Computed values

We ran RPBE//rev-vdW-DF2 on the reaction Al(C2H5)(Cp)* → Al(C2H5)* + (Cp)* on Al-terminated RuAl(100) (remark: this method puts whole depositions too far uphill) and found that its reaction energy (each species adsorbed separately) is 0.08 eV.
We ran r2SCAN+rVV10//rev-vdW-DF2 on the elementary step RuO(hfac)* → hfac* + RuO* over Ru(0001) (hfac: hexafluoroacetylacetonate) (remark: this method puts whole depositions too far uphill) and found that its reaction energy (each species adsorbed separately) is 0.18 eV.
We ran r2SCAN+rVV10 on the reaction [C6H17N2Si]* + Mo(NtBu)2(NMe2)2 → NMe2* + [C6H17N2Si]Mo(NtBu)2(NMe2)* (Mo(NtBu)2(NMe2)2 = bis(tert-butylimido)bis(dimethylamido)molybdenum) at a full inhibitor layer of bis(dimethylamino)dimethylsilane (bound by SiMe2(NMe2)2 → SiC6H17N2* + ½ H2; 2.0 per nm²) on clean Mo(110) surface (lateral cell area: 1.54 nm²) (remark: not checked against measurements) and found that its reaction energy (from the separated reactants to the adsorbed products) is 0.85 eV.
We ran rev-vdW-DF2//r2SCAN+rVV10 on the reaction Hf(NMe2)4 → Hf(NMe2)3* + NMe2* (Hf(NMe2)4 = tetrakis(dimethylamido)hafnium) at a full inhibitor layer of ethanethiol (bound by EtSH → C2H5S* + ½ H2; 6.1 per nm²), less one molecule per cell, on clean W(110) surface (lateral cell area: 1.48 nm²) (remark: not checked against measurements) and found that its reaction energy (from the separated reactants to the adsorbed products) is 0.89 eV.
We ran RPBE//rev-vdW-DF2 on oxygen loss from adsorbed MoO2Cl2 (MoO2Cl2* → MoOCl2* + O*) on the Mo/Si-terminated (110) slab of tetragonal MoSi2 (remark: this method puts whole depositions too far uphill) and found that its reaction energy (each species adsorbed separately) is -0.09 eV.
We ran optB88-vdW//r2SCAN+rVV10 on the reaction [C2H3O2]* + AlMe3 → Me* + [C2H3O2]AlMe2 (AlMe3 = trimethylaluminium) at a full inhibitor layer of acetic acid (bound by AcOH + OH* → C2H3O2* + H2O; 3.4 per nm²), less one molecule per cell, on amorphous SiO2 with 4.1×10¹⁴ OH/cm² (lateral cell area: 1.45 nm²) (remark: not checked against measurements; one patch of a glass that a learned potential made; the slab has a lower form) and found that its reaction energy (from the separated reactants to the adsorbed products) is -1.72 eV and its reaction energy (from the separated reactants to the separated products) is -1.02 eV.
We ran rev-vdW-DF2//r2SCAN+rVV10 on the reaction HfCl4 → HfCl3* + Cl* at a full inhibitor layer of ethanol (bound by EtOH → C2H5O* + H*; 5.1 per nm²), less one molecule per cell, on clean C54-TiSi2(001) surface (lateral cell area: 1.57 nm²) (remark: not checked against measurements; the inhibitors move aside, over an unknown barrier; the slab has a lower form) and found that its reaction energy (from the separated reactants to the adsorbed products) is -0.97 eV.
We ran HSE06-D3(BJ)//r2SCAN+rVV10 on the reaction SiCl4 → SiCl3* + Cl* (opening one of the surface's Si-Si bonds) on Si(100) (2×1) reconstructed surface with every dimer atom capped by one H (lateral cell area: 1.18 nm²) (remark: not checked against measurements; other bonds change too) and found that its reaction energy (from the separated reactants to the adsorbed products) is -0.41 eV.